First-principles data

We ran GW (G0W0@PBE) on LiBeAs (lithium beryllium arsenide) [P4/nmm, No. 129] and found that its computed minimum vertical band gap is 2.106 eV. We ran GFN1-xTB (tight binding) on B2NAs [P-4m2] (at 6 GPa) and found that its computed minimum vertical band gap is 2.303 eV. We ran DFT-PBEsol on β-sodium azide (+1.6% (0001) biaxial strain, out-of-plane dimension fixed) and found that its computed minimum vertical band gap is 4.449 eV. When AlScNAs [P3m1, No. 156] (with the lattice vectors of GaAlNAs) is calculated with DFT-r2SCAN, the computed minimum vertical band gap is 1.392 eV.